According to rev-vdW-DF2//r2SCAN+rVV10, F-covered Cu(111) at a coverage of 18.2 F atoms/nm², starting from the clean surface (0.66 nm² supercell) (remark: a rebuilt layer, which a real surface needn't reach; r2SCAN+rVV10 missed its lab check on level shifts) has a work function of 6.86 eV and a change in work function from the unmodified surface of 1.80 eV.
At the r2SCAN+rVV10 level, a full inhibitor layer of aniline (bound by aniline → C6H6N* + ½ H2) on Ru(0001) + (2×2)-O_hcp at θ = 1/4 (supercell area 1.76 nm², surface density 4.0 molecules per nm²) (remark: some protons have moved) shows a work function of 3.37 eV.
At the rev-vdW-DF2 level, an adlayer of atomic F on Mo(111) (1.2 nm² cell) shows a work function (8.3 per nm²) of 6.28 eV, a mean Bader charge per adsorbate (8.3 per nm²) of -0.65 e, a work function (11.6 per nm²) of 6.57 eV, a mean Bader charge per adsorbate (11.6 per nm²) of -0.63 e, a work function (14.1 per nm²) of 6.99 eV and a mean Bader charge per adsorbate (14.1 per nm²) of -0.62 e.
At the rev-vdW-DF2 level, adsorbed layer of O atoms on Ir(111) (supercell area of 1.03 nm²) shows a work function (13.6 per nm²) of 6.47 eV and a mean Bader charge per adsorbate (13.6 per nm²) of -0.71 e.